Calculated properties

| formula | symmetry | theory | real part of the dielectric constant at a wavelength of 633 nm | imaginary part of the dielectric constant at a wavelength of 633 nm |
|---|---|---|---|---|
| Sn2AuPt | P-3m1 | DFT (r2SCAN) | -15 | 26 |
| ThPt2 | I4/mmm | DFT (r2SCAN) | 11 | 25 |
| SnAu | Cmcm | DFT (r2SCAN) | -25 | 13 |
| Cu2Mg3Ca | P6/mmm | DFT (r2SCAN) | -15 | 8.0 |
| Bi2La2Ca | P4/mbm | r²SCAN+rVV10 | 8.7 | 12 |
| Ag3Pd4Mg2 | C2/m | DFT (r2SCAN) | -7.6 | 14 |
| Al4PdBa | Pmma | DFT (r2SCAN) | 1.2 | 21 |
| Co3Cr | Pmmn | DFT (r2SCAN) | -3.6 | 42 |
| YVFe2 | P4/mmm | DFT (r2SCAN) | -3.6 | 24 |
| NiCu5Zn6 | Immm | DFT (r2SCAN) | -14 | 7.1 |
| Sc8CP3Te3 | R-3m | DFT (r2SCAN) | 7.1 | 6.3 |
| Ru5V3 | Cmmm | DFT (r2SCAN) | 6.1 | 54 |
| Ga5Hf3 | Cmcm | DFT (r2SCAN) | 6.4 | 22 |
| In3MgY4 | I4/mmm | DFT (r2SCAN) | -3.2 | 25 |
| CoNbP2 | Pnma | DFT (r2SCAN) | 11 | 17 |
| Sn2Ga2Au5 | C2/m | DFT (r2SCAN) | -18 | 20 |
| In13Ir4Ba2 | Cmc21 | DFT (r2SCAN) | 1.4 | 21 |
| Pd7AgAs2 | I4/mmm | DFT (r2SCAN) | -3.7 | 15 |
| Zn2YLaGe2 | P63/mmc | DFT (r2SCAN) | 5.5 | 25 |
| AuCuTiHf | P4mm | DFT (r2SCAN) | 12 | 28 |
| Sn2RuLa | P21/m | DFT (r2SCAN) | 7.1 | 16 |
| Pb2AsI | R-3m | r²SCAN+rVV10 | 26 | 16 |
| In3IrNi2Mg3 | P-62m | DFT (r2SCAN) | -4.0 | 15 |
| Ca4In3 | R-3 | DFT (r2SCAN) | -8.1 | 14 |